* SiH₂Cl₂ adsorbed on OH-terminated 4H-SiC(0001), with one OH on each top Si atom, non-dissociative adsorption, θ = 1.02 nm⁻²: r²SCAN+rVV10 (remark: an idealized termination) shortest nonbonded distance from adsorbate Cl to surface H 2.82 Å, largest change in Si-Cl bond length on adsorption 0.004 Å, largest change in Si-H bond length on adsorption -0.002 Å